Calculated properties

rhombohedral Li$_{4}$PtCdGe$_{2}$ (R3m) | r²SCAN | average volume per atom: 14.9 Å^3/atom
CaNH (P4/nmm) | GGA-PBE | total magnetic moment per atom: 0.00 μB/atom
tetragonal bismuth oxyiodide, gap: HSE06, wavelength: 589, thickness: 500 | r2SCAN+rVV10 | computed Kane energy at the minimum direct band gap: 0.00 eV
triclinic TaNbO$_{2}$N$_{2}$ (P-1) | r2SCANh | average volume per atom: 10.6 Å^3/atom